Computed values

At the DFT (r2SCAN) level, the CoNiAl₂(001) surface in P4/mmm (top layer Ni, then Al and, on the other side, top layer Al, then Co) shows a surface energy averaged over both terminations of 2.52 J m⁻² and an average of the principal surface stresses (mean of both faces, tension positive) of 1.7 N/m.
At the r2SCAN+U level, the (001) surface of Nb9MoO25 in C2 (ending in O over NbO and O and, on the other side, ending in O over O) shows a surface energy averaged over both terminations of 1.14 J m⁻² and an average of the principal surface stresses (mean of both faces, tension positive) of 0.6 N/m.
At the DFT (r2SCAN) level, the ThCoGa(0001) surface in P-62m (top layer Co₂Ga₃, then Th₃Co and, on the other side, top layer Th₃Co, then Co₂Ga₃) shows a surface energy averaged over both terminations of 1.77 J m⁻² and an average of the principal surface stresses (mean of both faces, tension positive) of 1.0 N/m.
According to DFT (r2SCAN), the CrNb₂Se₄(40-1) surface in C2/m (top layer Se, then Nb and, on the other side, top layer Se, then Cr and Nb) has a surface energy averaged over both terminations of 0.60 J m⁻² and an average of the principal surface stresses (mean of both faces, tension positive) of 0.5 N/m.
According to DFT (r2SCAN), the Cr23C6-type Co₂₃B₆(110) surface (top layer Co, then 4 Co and, on the other side, top layer Co₉B₂, then Co) has a surface energy averaged over both terminations of 2.64 J m⁻² and an average of the principal surface stresses (mean of both faces, tension positive) of 1.5 N/m.
At the DFT (r2SCAN) level, the (110) surface of Sr4Ti3IrO12 in P4/m (ending in Sr4O4 over 2 O and, on the other side, ending in 2 O over Ti3IrO4) shows a surface energy averaged over both terminations of 1.28 J m⁻² and an average of the principal surface stresses (mean of both faces, tension positive) of 2.0 N/m.
At the r2SCAN+rVV10 level, the CsEuCl₃(100) surface in Pm-3m (top layer CsCl, then EuCl₂ and, on the other side, top layer EuCl₂, then CsCl) shows a surface energy averaged over both terminations of 0.28 J m⁻² and an average of the principal surface stresses (mean of both faces, tension positive) of 0.1 N/m.
At the DFT (r2SCAN) level, the (10-10) surface of SrV6O11 in P63/mmc (ending in Sr (out of SrVO4) over O and, on the other side, ending in VO4 (out of SrVO4) over 4 V) shows a surface energy averaged over both terminations of 1.59 J m⁻² and an average of the principal surface stresses (mean of both faces, tension positive) of 1.2 N/m.
At the DFT (r2SCAN) level, the CuGeAsS(10-11) surface in R3m (top layer a half-occupied layer of S, then Cu and, on the other side, top layer a half-occupied layer of S, then Ge) shows a surface energy averaged over both terminations of 0.81 J m⁻² and an average of the principal surface stresses (mean of both faces, tension positive) of 1.2 N/m.
At the DFT (r2SCAN) level, the Sc₂ZrN₃(011) surface in Immm (top layer a half-occupied layer of Sc, then N and Zr and, on the other side, top layer a half-occupied layer of Sc, then N and Sc) shows a surface energy averaged over both terminations of 2.55 J m⁻² and an average of the principal surface stresses (mean of both faces, tension positive) of 0.2 N/m.
According to DFT (r2SCAN), the Zr₅Ga₂C₃(0001) surface in R-3m (top layer Zr, then C and, on the other side, top layer Ga, then Zr and C) has a surface energy averaged over both terminations of 2.00 J m⁻² and an average of the principal surface stresses (mean of both faces, tension positive) of 1.7 N/m.
According to DFT (r2SCAN), the (001) surface of Y2Ir5B4 in Fmmm (ending in 3 Ir over YB2 and, on the other side, ending in YB2 over 2 Ir) has a surface energy averaged over both terminations of 2.43 J m⁻² and an average of the principal surface stresses (mean of both faces, tension positive) of 2.8 N/m.
At the DFT (r2SCAN) level, the CuGaSiSe₄(110) surface in I-4 (top layer SiSe₂, then CuGaSe₂ and, on the other side, top layer CuGaSe₂, then SiSe₂) shows a surface energy averaged over both terminations of 0.47 J m⁻², an occupied surface-state level above the bulk VBM of 0.10 eV, an unoccupied surface-state position below the conduction band edge of 0.67 eV and an average of the principal surface stresses (mean of both faces, tension positive) of 0.5 N/m.
According to DFT (r2SCAN), the (0001) surface of LaRh6Ge4 in P-6m2 (ending in Rh3Ge3 over LaRh3Ge and, on the other side, ending in LaRh3Ge over Rh3Ge3) has a surface energy averaged over both terminations of 1.89 J m⁻² and an average of the principal surface stresses (mean of both faces, tension positive) of 2.7 N/m.
At the DFT (r2SCAN) level, the tetragonal SrHfO₃(110) surface in I4/mcm (top layer Sr₂O₂, then O and, on the other side, top layer O, then Hf₂O₂) shows a surface energy averaged over both terminations of 1.29 J m⁻², an occupied surface-state level above the bulk VBM of 0.78 eV and an average of the principal surface stresses (mean of both faces, tension positive) of 1.2 N/m.
According to r2SCAN+rVV10, the In₃BiTe(100) surface in P2₁/m (top layer In, then Bi and, on the other side, top layer In, then Te) has a surface energy averaged over both terminations of 0.39 J m⁻² and an average of the principal surface stresses (mean of both faces, tension positive) of 0.1 N/m.
At the DFT (r2SCAN) level, the GdAgGe(0001) surface in P-62m (top layer Gd₃Ge, then Ag₃Ge₂ and, on the other side, top layer Ag₃Ge₂, then Gd₃Ge) shows a surface energy averaged over both terminations of 1.53 J m⁻² and an average of the principal surface stresses (mean of both faces, tension positive) of 1.0 N/m.
According to DFT (r2SCAN), the Ba₃ZnTiWO₉(0001) surface in P6₃mc (top layer a half-occupied layer of Zn, then BaO₃ and, on the other side, top layer a half-occupied layer of Zn, then 3 O) has a surface energy averaged over both terminations of 1.07 J m⁻² and an average of the principal surface stresses (mean of both faces, tension positive) of -1.0 N/m.
According to r2SCAN+rVV10, the Li(O₂)₄(21-31) surface in R-3m (top layer a half-occupied layer of O, then a half-occupied layer of O and 2 O) has a surface energy averaged over both terminations of 0.26 J m⁻² and an average of the principal surface stresses (mean of both faces, tension positive) of 0.0 N/m.
According to DFT (r2SCAN), the Nd₅Ga₃(110) surface in I4/mcm (top layer a half-occupied layer of Ga, then 2 Nd and, on the other side, top layer a half-occupied layer of Ga, then Nd₄Ga₂) has a surface energy averaged over both terminations of 1.09 J m⁻² and an average of the principal surface stresses (mean of both faces, tension positive) of 0.7 N/m.
According to DFT (r2SCAN), the Mg₂NiCu₃(01-12) surface in R-3m (top layer 2 Cu, then Mg and, on the other side, top layer Mg, then NiCu) has a surface energy averaged over both terminations of 1.55 J m⁻² and an average of the principal surface stresses (mean of both faces, tension positive) of 1.1 N/m.
At the DFT (r2SCAN) level, the Ti₂NbP(001) surface in Cmcm (top layer a half-occupied layer of Ti, then Ti and, on the other side, top layer a half-occupied layer of Ti, then NbP) shows a surface energy averaged over both terminations of 2.67 J m⁻² and an average of the principal surface stresses (mean of both faces, tension positive) of 1.8 N/m.
According to DFT (r2SCAN), the Au₂O₃(101) surface in Fdd2 (top layer a half-occupied layer of AuO, then O) has a surface energy averaged over both terminations of 1.03 J m⁻² and an average of the principal surface stresses (mean of both faces, tension positive) of 0.0 N/m.
According to DFT (r2SCAN), the (001) surface of Nb2MoRh in P4/mmm (ending in Rh over Nb and, on the other side, ending in Nb over Mo) has a surface energy averaged over both terminations of 2.27 J m⁻² and an average of the principal surface stresses (mean of both faces, tension positive) of 1.6 N/m.